| compound | space group | case | method | remark | result |
|---|---|---|---|---|---|
| perovskite CaTiO3 with 1 In for Ti and 1 Nb for Ti in 8 formula units | - | lowest arrangement found, stress-free, space group P1, pseudocubic axes a ≤ b ≤ c, single domain at 0 K and fixed strain | LDA | the same calculation in r2SCAN+rVV10 missed its lab check; the cell is polar, so this may be a frozen ferroelectric's response; r2SCAN+rVV10 overestimates undoped CaTiO3's permittivity | min. principal dielectric constant (static) 89.5; intermediate principal value of the static permittivity tensor 152; largest eigenvalue of the static dielectric tensor 243 |
| alpha-quartz silica | - | F-vacancy pair (FO–VO), μ_tot(q = +3) = 0 μB, μ_tot(q = +2) = 1 μB, q = +2 in a metastable atomic configuration | HISS | one charge is never the lowest (negative U); the pair isn't bound at some charges; an unsure charge correction; from an extrapolated curve; such values missed their lab check | relaxation energy in charge state +2, from the equilibrium geometry of charge state +3 4.32 eV |
| monoclinic hafnium oxide | P2_1/c | F-La pair (FO–LaHf), most stable geometry for each charge state | DD-r2SCAN | not checked against measurements | algebraically smallest eigenvalue of Pij, the elastic dipole tensor, in the 0 charge state (positive if the crystal expands) 14.1 eV; intermediate principal elastic dipole component, charge 0 (sign convention: positive = expansive) 22.5 eV; largest principal value of the elastic dipole tensor in charge state 0 (positive for lattice expansion) 23.8 eV |
| Ir(EtCp)(CO)2 + NH2 → Ir(cyclo[C(CHCH3)CHCHCHCH])(CO)2 + NH3 (gas-phase abstraction) | - | - | transition-state theory with Eckart tunneling on r2SCAN-D4//ωB97X-D3(BJ) | not checked against measurements | log10(k∞/cm³ molecule⁻¹ s⁻¹) at 100 °C -13.2; log10(k∞/cm³ molecule⁻¹ s⁻¹) at 200 °C -13.2; log10(k∞/cm³ molecule⁻¹ s⁻¹) at 300 °C -13.2; log10(k∞/cm³ molecule⁻¹ s⁻¹) at 400 °C -13.1 |
| aqueous-phase Si–N bond cleavage of Si(SiH3)3–NHSiH3 (Si-rich nitride cluster) by HF2⁻ ion | - | 3 added explicit waters, c(etchant) = 1 mol/L, along the associative path | LC-ωPBE-D3(BJ)/SMD//B3LYP-D4 | this method missed its lab check; ωB97M-V's Si-N barriers are far below those from measured etch rates | largest free energy barrier at 25 °C measured from the reactants or any preceding minimum 48.0 kJ mol⁻¹; log10(k_Eyring/s⁻¹) per bond at 25 °C with 1 mol/L etchant 4.4 |
| interstitial Ti in p-OSG (SiCOH), CH3/Si = 2/3 | - | in charge state +2, EF = (E_VBM + E_CBM)/2, averaged over the most favourable site per cell | DD-PBE0 on r2SCAN geometries | not checked against measurements; the glass is a bond-switching model | incorporation energy relative to an isolated Ti atom -3.95 eV |
| the reaction Ir(CH2CHCH2)3* + O* → Ir(CH2CHCH2)2(CH2CCH2)* + OH* on Ir(211) precovered with 7.7 O per nm² | - | 1.82 nm² cell | optB88-vdW//rev-vdW-DF2 | the same calculation in rev-vdW-DF2 missed its lab check on clean surfaces' barriers; the surface itself rearranges; the layer rearranges into a higher form than its reference, and a lower one may exist; it binds differently on the clean surface; the clean surface's cell may differ in width | transition-state energy relative to that on the clean surface, both referenced to the gas phase 2.99 eV |
| In2O3 with an amorphous structure | - | In atom (bonded to 5 O; 3.89 Å from the defect) at an O vacancy (charge +2; the missing O was bonded to 4 In; nearest metals In at 2.3 Å, In at 2.5 Å, In at 2.5 Å, In at 2.7 Å and In at 3.7 Å) | HSE06 on r2SCAN geometries | such values missed their lab check, which had only other elements; a learned potential made the glass | C_Q (e²qQ/h) of ¹¹⁵In -239 MHz |